Calculated properties

Within RPBE//rev-vdW-DF2, PH₂* → PH* + H* on Rh(100) (remark: the saddle is mainly another motion than the bond's breaking) is found to have a barrier height from the adsorbed reactant to the transition state of 0.05 eV.